Simulation summary

Q: What does r2SCAN+rVV10 give for the (110) surface of TiPd (space group P4/mmm) (3.9 Å film)?
A: The work function Φ is 3.99 eV.

Task: estimate the mBEEF result for Rh<sub>2</sub>Pt(100) (space group No. 139) (film thickness 5.4 Å).
Answer: work function Φ 5.03 eV

Task: estimate the r2SCAN+SOC result for the (001) surface of LaYBi (space group I4/mmm) (8.9 Å film).
Answer: work function Φ 2.64 eV

Q: What does DFT-LDA give for ordered W<sub>0.5</sub>Mo<sub>0.5</sub>Al(110) (space group No. 99) (film thickness 11.4 Å)?
A: The work function Φ is 4.76 eV.